Calculated properties

* Mg9Si5 (P63/m): HSE06 calculated smallest valence-to-conduction band separation at the same k-point 0.45 eV, calculated Eg^SOC 0.17 eV, calculated SOC-corrected minimum direct gap 0.47 eV
* triclinic Y₃Ca₃N₅ (P-1): HSE06 calculated smallest valence-to-conduction band separation at the same k-point 0.75 eV, calculated Eg^SOC 0.75 eV
* triclinic SrFeC₂O₆ (P-1): HSE06 calculated smallest valence-to-conduction band separation at the same k-point 3.94 eV
* tetragonal AgGeBO₄ (I-4): HSE06 calculated smallest valence-to-conduction band separation at the same k-point 4.15 eV, calculated Eg^SOC 3.55 eV